compound & space group & method & result \\
\hline
Na2CeSb2S6 & C2/m & r2SCAN+rVV10 shifted to the HSE06 gap & index of refraction at 589 nm almost perpendicular to the ab-plane 2.65; refractive index at 589 nm for light polarized along b 3.15; refractive index at 589 nm in a direction 4° from the a axis 3.57 \\
C10H6Cu2N4 & C2/c & r2SCAN+rVV10 shifted to the HSE06 gap & a-axis refractive index at 589 nm 1.72; index of refraction at 589 nm for light polarized perpendicular to the ab-plane 2.10; refractive index at 589 nm for light polarized along b 2.29 \\
K3Li(SeO4)2 & P-3m1 & r2SCAN shifted to the HSE06 gap & ordinary index no at 589 nm (E ⊥ c) 1.64; index of refraction along c at a wavelength of 589 nm 1.66 \\
C20H8S2 & P2_1/c & r2SCAN+rVV10 shifted to the HSE06 gap & refractive index at 589 nm for light polarized along b 2.39; principal refractive index at 589 nm (axis inclined 7° to c) 2.57; refractive index nearly perpendicular to (100) at a wavelength of 589 nm 2.77 \\